formula  case  theory  result
aqueous species Zn(C6H12NO4)(H2O)2⁺  distorted octahedral, singlet, ligand bound by 2 alcohol OH, 1 amine N and 1 carboxyl O, protonated at coordinated alcohol O ×2; ligand, in any protonation state: bicinate  ωB97M-V/SMD//B3LYP-D4 with no outer waters  ligand carboxyl O–Zn Wiberg bond order 0.14; WBI(Zn–N_amine) 0.12; Wiberg bond order from Zn to the ligand's alcohol OH 0.09; Zn–O_w Wiberg bond index (min) 0.10; maximum zinc–water bond order (Wiberg) 0.12
[Zn(C10H12N2O8)(OH)]³⁻(aq)  distorted octahedral, singlet, ligand bound by 2 amine N and 3 carboxyl O; ligand, in any protonation state: ethylenediaminetetraacetate  ωB97M-V/SMD//B3LYP-D4 with no outer waters  ligand carboxyl O–Zn Wiberg bond order 0.10; lowest Zn–N(amino) Wiberg bond order 0.08; WBI_max(Zn–N_amine), ligand 0.09; Wiberg bond index (WBI) between Zn and the hydroxo ligand 0.20